First-principles data

| formula | space group | theory | result | expt. |
|---|---|---|---|---|
| Mg3TeO6 | R-3 | r2SCAN | volumetric mass density 4.47 g/cm^3; energy relative to competing phases -49 meV per atom; cohesion energy 4.78 eV/atom | density = 4.45 g/cm³ (single crystal, X-ray density, X-ray diffraction) |
| Ca2MnTaO6 | P2_1/m | r2SCAN+U | volumetric mass density 5.80 g/cm^3; energy relative to competing phases 13 meV per atom | CaMn0.5Ta0.5O3 (alloy, orthorhombic perovskite, Pnma): density = 5.811 g/cm³ (X-ray density) |